Task: estimate the PBEsol result for MgZnSe2 in R3m (at 4.5 GPa).
Answer: ΔV/V -6.750 %

Q: What does PBEsol give for tetragonal BaCuZrO4 in I4mm (under 4 GPa)?
A: The ΔV/V is -2.587 %.

Task: estimate the PBEsol result for Ruddlesden-Popper Sr2MoO4 (under 3 GPa).
Answer: ΔV/V -1.911 %

Q: What does PBEsol give for rhombohedral BaAl2ZrO6 in R32 (under 2 GPa)?
A: The ΔV/V is -1.113 %.

Q: What does PBEsol give for Hf2Ag in I4/mmm (at 1.5 GPa)?
A: The ΔV/V is -1.159 %.

Task: estimate the PBE result for tetragonal SrSnTi2Se6 in P4/mmm (under 3 GPa).
Answer: ΔV/V -4.226 %

Q: What does PBEsol give for rhombohedral ordered K0.5Li0.5NbO3 in R32 (under 3 GPa)?
A: The ΔV/V is -2.203 %.

Q: What does r2SCAN give for PbSrTi2O6 in P4/mmm (at 10 GPa)?
A: The ΔV/V is -4.629 %.